Computed values

The etch step (*O)3SnF + HCl(g) → (*O)2SnClF···*OH (HCl adding across the Sn-O back bond; Sn in place of the reacting Si atom) on (101)-oriented α-cristobalite SiO₂ with 4.9 single surface silanol groups per square nanometer (1.63 nm² cell) was studied in HSE06-D3(BJ)//r2SCAN+rVV10 (remark: r2SCAN+rVV10 missed its lab check on barriers), where its barrier height ΔE‡ above the adsorbed pre-reaction complex equals 0.31 eV, its ΔETS vs. isolated reactants equals -0.18 eV and its back-reaction barrier equals 0.86 eV. The reaction Si-H* + Ru(C6H6)(chd) → Si-Ru(chd)(C6H6·H)* (Ru(C6H6)(chd) = (benzene)(1,3-cyclohexadiene)ruthenium) on Si(100)-(2×1), with one H on each dimer atom (1.18 nm² cell) was studied in ωB97M-V//r2SCAN+rVV10 (remark: r2SCAN+rVV10 missed its lab check on barriers; a higher saddle may lie on the way; a lower path may exist; an unconfirmed saddle), where its barrier height measured from the adsorbed state equals 1.11 eV and its saddle-point energy relative to the isolated reactants equals 0.40 eV. Within HSE06-D3(BJ)//r2SCAN+rVV10, the reaction Si2H6(g) → SiH3* + SiH3* (dissociative adsorption; SiH3 goes to the Si atom and SiH3 to the Ge atom) at the two atoms of one dimer (bare Si and bare Ge) on (001)-(2×1) surface of Si₀.₅Ge₀.₅ strained to silicon (−2.0%), hydrogen-terminated away from the reaction site (2.36 nm² cell) (remark: r2SCAN+rVV10 missed its lab check on barriers; one random arrangement of the alloy) is found to have a ΔE‡ (from the adsorbed state) of 0.79 eV, an energy of the transition state above the separated reactants of 0.04 eV, a reverse barrier height Eb,rev of 2.61 eV and an overall activation energy, largest rise from any state to a later one of 0.79 eV. Within RPBE//r2SCAN+rVV10, the etch step *RhCl2 + *Cl → RhCl3(g) (the Rh is an adatom, and takes Cl from the terrace) on Cl-covered Rh(111) (1.0 Cl atoms per nm² on the terrace) (0.99 nm² cell) (remark: not checked against measurements; a higher saddle may lie on the way; its electronic state is in doubt; r2SCAN+rVV10's magnetism here may be an artefact) is found to have an E_act of 0.42 eV and a reverse barrier from the adsorbed products of 0.06 eV. Within rev-vdW-DF2//r2SCAN+rVV10, the reaction N-H* + CoCp2 → N-Co(C5H5)* + CpH (first ligand exchange) on β-Si3N4(0001) with 6.0 NH2 and 6.0 NH per nm² (1.50 nm² cell) (remark: r2SCAN+rVV10 missed its lab check on barriers; a spin crossing wasn't calculated) is found to have a ΔE‡ (from the adsorbed state) of 2.00 eV, an energy of the transition state above the separated reactants of 1.54 eV, a reverse barrier from the adsorbed products of 0.36 eV and an overall barrier height, largest energy difference between any state and a later, higher one, counting desorption of 2.14 eV. Within RPBE//r2SCAN+rVV10, the ligand transfer O* + CF4 → O-CF3* + F*, which hands F to a top Al atom (originally bonded to 3 O) on bare (0001) face of alpha-phase Al₂O₃ (1.37 nm² cell) (remark: not checked against measurements) is found to have a barrier height measured from the adsorbed state of 1.73 eV, a ΔETS (relative to the separated reactants) of 1.86 eV and an overall energy barrier (largest energy rise from any state to any later state) of 1.86 eV. The etch step CH3Cl(g) → CH3 (on 3 Ru) + Cl (on 3 Ru) (CH3Cl breaking its C-Cl bond) on bare Ru(0001) (1.01 nm² cell) was studied in rev-vdW-DF2//r2SCAN+rVV10 (remark: not checked against measurements), where its barrier height measured from the adsorbed state equals 0.64 eV, its ΔETS (relative to the separated reactants) equals 0.00 eV, its transition-state energy relative to the final state, ETS − EFS equals 2.52 eV and its overall energy barrier (largest energy rise from any state to any later state) equals 0.64 eV. The reaction CH3S* + H2 → MeSH + H* at a full inhibitor layer of methanethiol (bound by MeSH → CH3S* + ½ H2; 6.1 per nm²) on clean Cu(111) surface (1.48 nm² cell) was studied in r2SCAN+rVV10 (remark: this method missed its lab check on layers' densities and losses; a higher saddle may lie on the way), where its barrier height measured from the adsorbed state equals 1.00 eV and its saddle-point energy relative to the isolated reactants equals 0.95 eV. The reaction Ru(cymene)(chd) → C16H21Ru* + H* (by C-H scission; Ru(cymene)(chd) = (1,3-cyclohexadiene)(p-cymene)ruthenium) on Cu2O(100) with 5.6 bridging OH per nm² (a model of copper's native oxide) (1.43 nm² cell) was studied in HSE06-D3(BJ)//r2SCAN+rVV10 (remark: r2SCAN+rVV10 missed its lab check on barriers; a lower path may exist; crowded by its periodic images), where its barrier height measured from the adsorbed state equals 1.73 eV.